{"compound": "MoP", "space_group": "P-6m2", "system": "dissolved Pd, rich limits set by the pure elements or spontaneous vacancies, ignoring other compounds", "method": "optB86b-vdW on r2SCAN geometries", "remark": "the same calculation in r2SCAN missed its lab check", "activation energy for P-vacancy-mediated diffusion at equilibrium under Mo-rich conditions, referenced to the most stable site [eV]": 3.46, "Q (V_P mechanism, equilibrium, P-rich, from the most stable site) [eV]": 7.57}